Calculations on In₂GaPAs₂(1 0 0) (space group #44) (6.3 Å film) with PBE yield a surface energy σ of 0.53 J/m2.
With MEAM (force field), we obtain for L12 Ni₃Pt(1 1 1) (space group #221) (8.4 Å film) a surface energy σ of 1.61 J/m2.
Calculations on MgZnTe₂(112̄0) (space group #156) (8.9 Å film) with PW91 (remark: doubtful: it includes the strain energy of another functional's geometry) yield a surface energy σ of 0.28 J/m2.
Calculations on the (1 0 1) surface of nickel oxide (NiO) (space group #131) (4.9 Å film) with PET-OMAD-S (machine-learned potential) yield a surface energy σ of 1.10 J/m2.
Calculations on the (001) surface of PbGeO3 (space group C2/m) (13.4 Å film) with PBEsol yield a surface energy σ of 0.35 J/m2.
With r²SCAN+D3(BJ), we obtain for LuInO₃(101̄1) (space group #148) (9.2 Å film) (remark: doubtful: it includes the strain energy of another functional's geometry) a surface energy σ of 2.13 J/m2.
With PBEsol, we obtain for Pb₄SSe₂Te(1 0 0) (space group #12) (7.1 Å film) a surface energy σ of 0.65 J/m2.
Calculations on hcp germanium(0001) (space group #194) (12.5 Å film) with PBEsol yield a surface energy σ of 0.61 J/m2. As measured, Ge (Fd-3m) has a surface energy of 1.06 J/m² ({111} implied).